Q: What does r²SCAN+rVV10 give for Bi12AlO20 (space group I23)?
A: The density is 9.40 g/cm³, the energy above competing phases is 27 meV/atom, the cohesive energy is 4.23 eV/atom and the states at Fermi level is 0.37 per eV per atom.

Q: What does r²SCAN+rVV10 give for Al3Ga (space group #221)?
A: The bulk modulus is 84 GPa.

Q: What does DFT (r2SCAN) give for As2CaO8Zr (space group #119)?
A: The calculated band gap is 4.49 eV.

Task: estimate the r²SCAN+DMFT at 600 K with a fixed double counting result for Ni5Sc6 (space group #71) (remark: with mostly assumed scattering).
Answer: paramagnet's electronic thermal conductivity at 600 K by DMFT 30.9 W/(m K)

Measurements on BCeO5Si (P31) find a density of 4.61 g/cm³ (stillwellite).
Q: What does r²SCAN+rVV10 give for stillwellite-(Ce) (BCeO5Si)?
A: The density is 4.78 g/cm³, the energy above competing phases is -25 meV/atom and the cohesive energy is 6.97 eV/atom.

Q: What does DFT (r2SCAN) give for Sc2FeC2 (space group C2/m)?
A: The volume is 13.4 Å³/atom.

Q: What does BSE on r²SCAN give for O5Ti2Tl2 (space group #12)?
A: The linear dichroism of the O K edge is 3.23 Mb and the depth of the O K edge's first peak under the conduction band by the Bethe-Salpeter equation is 0.6 eV.

Q: What does DFT (r2SCAN) give for the (20-1) surface of CuHf3Si3 (space group #12)?
A: The work function is 4.50 eV.